First-principles data

When Mg₇NbBe₈Si₁₆P₃₂ (space group I4̄, no. 82) is calculated with r²SCAN, the modulus of rigidity (G) is 48 GPa and the modulus of elasticity is 121 GPa.

We ran r²SCAN on Mn₂Pt₆B (space group Fm3̄m, no. 225) and found that its modulus of rigidity (G) is 58 GPa and its modulus of elasticity is 159 GPa.

When La₂Bi (space group I4/mmm, no. 139) is calculated with r2SCAN+rVV10, the modulus of rigidity (G) is 29 GPa and the modulus of elasticity is 73 GPa.

When Ca₃PdN (space group Pm3̄m, no. 221) is calculated with r2SCAN+rVV10, the modulus of rigidity (G) is 34 GPa and the modulus of elasticity is 86 GPa.

We ran r²SCAN on GeSi2O6 (space group C2/c) and found that its modulus of rigidity (G) is 25 GPa and its modulus of elasticity is 57 GPa.

When CaNi3ZnAl (space group P2/m) is calculated with r²SCAN, the modulus of rigidity (G) is 58 GPa and the modulus of elasticity is 148 GPa.

We ran r²SCAN on Y3NiTe (space group C2/m) and found that its modulus of rigidity (G) is 30 GPa and its modulus of elasticity is 76 GPa.

We ran r²SCAN on ZrOsSi (space group P6̄2m, no. 189) and found that its modulus of rigidity (G) is 119 GPa and its modulus of elasticity is 304 GPa.